First-principles data

PET-MAD-S 1.6 (machine-learned potential) predicts that HfTiN2 (C2) (+2.4% biaxial strain in the (001) plane) has a strain energy per atom of 14.66 meV atom⁻¹ and an average of the two in-plane principal stresses (tension taken as positive) of 9.126 GPa. MACE-MPA-0+D3(BJ) (machine-learned potential) gives delta-GaSe (P6_3mc) (uniaxial strain ε = -0.5% along [11-20]) a strain energy per atom of 0.157 meV atom⁻¹ and a σ_uniaxial (tensile > 0) of -0.411 GPa. SevenNet-0 (machine-learned potential) gives tetragonal BaMnAu2 (P4/mmm) (+1% (110) biaxial strain, out-of-plane dimension fixed) a strain energy per atom of 1.791 meV atom⁻¹ and an average of the two in-plane principal stresses (tension taken as positive) of 1.136 GPa. PET-OMat-S (machine-learned potential) predicts that VGeSi (Fdd2) (+1.5% uniaxial strain along [100], other dimensions held) has a strain energy per atom of 2.599 meV atom⁻¹ and a σ_uniaxial (tensile > 0) of 3.936 GPa. rev-vdW-DF2 gives GeGa2Te4 (R3m) (+1.6% biaxial strain in the (0001) plane, other dimensions held) a strain energy per atom of 4.681 meV atom⁻¹ and an average of the two in-plane principal stresses (tension taken as positive) of 1.684 GPa. DFT-LDA gives trigonal ordered Ge0.25Si0.75 (P3m1) (ε_biax = -1% in the (10-10) plane) a strain energy per atom of 2.930 meV atom⁻¹ and an average of the two in-plane principal stresses (tension taken as positive) of -2.231 GPa. EAM (force field) predicts that monoclinic PtAgCu2 (P2/m) (ε_biax = +2% in the (001) plane) has a strain energy per atom of 7.843 meV atom⁻¹ and an average of the two in-plane principal stresses (tension taken as positive) of 4.451 GPa. GFN1-xTB (tight binding) predicts that InGaAl2P4 (Cm) (-3% biaxial strain in the (001) plane) has a strain energy per atom of 15.46 meV atom⁻¹ and an average of the two in-plane principal stresses (tension taken as positive) of -3.736 GPa. PW91 predicts that cubic CdS (F-43m) (uniaxial strain ε = +3% along [001]) has a strain energy per atom of 2.084 meV atom⁻¹ and a σ_uniaxial (tensile > 0) of 0.938 GPa. PBEsol+D3(BJ) predicts that gray selenium (Se) (ε_biax = +1.6% in the (10-10) plane) has a strain energy per atom of 3.492 meV atom⁻¹ and an average of the two in-plane principal stresses (tension taken as positive) of 1.590 GPa. PET-OMAD-S (machine-learned potential) predicts that orthorhombic FeSeS (Pmn2_1) (ε_biax = +1.2% in the (100) plane) has a strain energy per atom of 4.149 meV atom⁻¹ and an average of the two in-plane principal stresses (tension taken as positive) of 3.645 GPa. DFT (PBEsol) gives monoclinic In4GaP4As (Cm) (+2% (001) biaxial strain, out-of-plane dimension fixed) a strain energy per atom of 8.728 meV atom⁻¹ and an average of the two in-plane principal stresses (tension taken as positive) of 2.758 GPa. PET-MAD-S 1.6 (machine-learned potential) predicts that monoclinic ZrTa2Mo3C6 (P2/m) (ε_biax = +1.6% in the (001) plane) has a strain energy per atom of 6.426 meV atom⁻¹ and an average of the two in-plane principal stresses (tension taken as positive) of 6.106 GPa. DFT (PBEsol) gives tetragonal ordered Sc0.5Ga0.5N (P4/mmm) (uniaxial strain ε = +1.6% along [110]) a strain energy per atom of 2.315 meV atom⁻¹ and a σ_uniaxial (tensile > 0) of 4.309 GPa. MACE-MPA-0 (machine-learned potential) predicts that rhombohedral Li2PtPdZn4 (R-3m) (uniaxial strain ε = -1% along [11-20]) has a strain energy per atom of 0.102 meV atom⁻¹ and a σ_uniaxial (tensile > 0) of -0.217 GPa. DFT (PBEsol) gives monoclinic Ta2WC3 (C2/m) (uniaxial strain ε = -2.4% along [010]) (remark: doubtful) a strain energy per atom of 8.964 meV atom⁻¹. SevenNet-l3i5 (machine-learned potential) predicts that tetragonal YSi2NbO8 (I-4) (ε_biax = -2.4% in the (001) plane) has a strain energy per atom of 14.17 meV atom⁻¹ and an average of the two in-plane principal stresses (tension taken as positive) of -9.376 GPa. DFT (PBE) gives tetragonal Sr2HfZrO6 (P4/mcc) (ε_biax = +0.75% in the (001) plane) a strain energy per atom of 1.263 meV atom⁻¹ and an average of the two in-plane principal stresses (tension taken as positive) of 2.054 GPa. PET-OMat-S (machine-learned potential) predicts that hexagonal WMo2N3 (P-6m2) (ε_biax = +2% in the (11-20) plane) has a strain energy per atom of 18.13 meV atom⁻¹ and an average of the two in-plane principal stresses (tension taken as positive) of 13.81 GPa. DFT (PBE) gives monoclinic ordered In0.5Ga0.5N (Cm) (uniaxial strain ε = +1.6% along [100]) a strain energy per atom of 2.027 meV atom⁻¹ and a σ_uniaxial (tensile > 0) of 3.013 GPa. PET-OMAD-S (machine-learned potential) predicts that TiMn2 Laves phase (uniaxial strain ε = +3% along [1-100]) has a strain energy per atom of 4.778 meV atom⁻¹ and a σ_uniaxial (tensile > 0) of 4.226 GPa. PET-OMat-S (machine-learned potential) predicts that monoclinic Hf2TiGeSi4 (Pm) (uniaxial strain ε = +2.4% along [010]) has a strain energy per atom of 3.337 meV atom⁻¹ and a σ_uniaxial (tensile > 0) of 2.617 GPa. DFT (PBE) predicts that ZrO2 (P42/nmc) (+1.5% biaxial strain in the (001) plane) has a strain energy per atom of 7.945 meV atom⁻¹ and an average of the two in-plane principal stresses (tension taken as positive) of 7.521 GPa. DFT (PBEsol) predicts that orthorhombic WTi3Si4 (Pmm2) (uniaxial strain ε = -1.5% along [001]) has a strain energy per atom of 0.988 meV atom⁻¹ and a σ_uniaxial (tensile > 0) of -1.624 GPa.